| compound | space group | system | method | result |
|---|---|---|---|---|
| HfZr$_{5}$Al$_{6}$ | Ima2, No. 46 | dopants on mutually distant sites | DFT (PBEsol) | DOS near E$_{F}$ (about ±0.4 eV) 0.795 states/eV per atom; defect pairing energy (negative when pairing is favourable) 0.003 eV |
| RuNiCuAl$_{3}$ | P3m1, No. 156 | - | DFT (PBEsol) | DOS near E$_{F}$ (about ±0.4 eV) 0.454 states/eV per atom |
| La$_{5}$AuSn$_{2}$ | Pbam, No. 55 | Sb$_{\mathrm{Sn}}$ center, 1 of 8 replaced | r2SCAN+SOC | DOS near E$_{F}$ (about ±0.4 eV) 0.917 states/eV per atom |
| corundum-type Ti2O3 | R-3c | - | OFR2 | DOS near E$_{F}$ (about ±0.4 eV) 0.566 states/eV per atom |